Simulation summary

Crystal & Space group & Theory & Density [g/cm³] & Energy above competing phases [meV/atom] & Cohesive energy [eV/atom] & experiment \\
\hline
graphitic C$_3$N$_4$ & P-6m2, no. 187 & r2SCAN+rVV10 & 2.52 & 329 & 5.74 & C3N4 (cubic (c-C3N4), primitive): density 2.62 g/cm³ (X-ray density, recovered to ambient, X-ray diffraction) \\